DFT results

Calculations on HF2⁻-mediated Al–N bond scission in the AlN model cluster Al(OH)F(H2O)-NHAl(OH)2(H2O) in water (3 further explicit waters, etchant at 1 mol/L, a path on which the metal first binds the new group) with PBE0-D3(BJ)/SMD//B3LYP-D4 (remark: this method missed its lab check; rough, as its top isn't a saddle; the metal has fewer neighbors than in many solids, so may react far more easily than its film; the metal may hold too few waters; ωB97M-V's barriers on metals are below measured ones; forms with a further bridge, which can be much lower, were left out) yield a Gibbs free energy barrier at 25 °C (largest rise from the reactants or any preceding minimum) of 37.6 kJ/mol and a log10 of the per-bond transition state theory rate in s⁻¹ at 25 °C in 1 M etchant of 6.2.
Calculations on the cleavage of the Si–O bond in the Al silicate model cluster SiF3-OAl(OH)2(H2O) by aqueous OH⁻ (3 further explicit waters, etchant at 1 mol/L, associative path) with LC-ωPBE-D3(BJ)/SMD//B3LYP-D4 (remark: this method missed its lab check; rough, as its top isn't a saddle; the metal has fewer neighbors than in many solids, so may react far more easily than its film; the metal may hold too few waters; forms with a further bridge, which can be much lower, were left out) yield a Gibbs free energy barrier at 25 °C (largest rise from the reactants or any preceding minimum) of 35.8 kJ/mol and a log10 of the per-bond transition state theory rate in s⁻¹ at 25 °C in 1 M etchant of 6.5.